Computed values

Al2CS (R3m), neutral Al vacancy defect (3-fold site), 28 atoms/cell by PBE+D3(BJ) → calculated HOMO-LUMO gap 0.262 eV